First-principles data

Al_Ga near the a-Al₂O₃/a-InGaZnO₄ interface, layer: amorphous InGaZnO₄, distance from interface 1: 1.1 Å, bonded atoms: 4 O by HSE06 (remark: one site in one model; the glass itself may hold the carrier; this method missed its lab check; includes rebonding) → vertical transition level relative to the a-InGaZnO₄ valence band maximum, q = +1 → 0 2.56 eV, E_rel (q: +1 → 0, after the vertical transition) 1.58 eV, configuration-coordinate difference ΔQ between the +1 and 0 charge states 6.8 amu^½ Å